| Formula | Symmetry | System | Theory | Calculated largest E_g near the Fermi energy [eV] | Calculated energy gap between occupied and unoccupied states [eV] |
|---|---|---|---|---|---|
| orthorhombic Sn2SSe3 | Pmn21 | V_Sn^{×} defect (next to 2 S and 4 Se), cell size N_atoms = 24 | HSE06+D3(BJ) | 0.914 | 0.914 |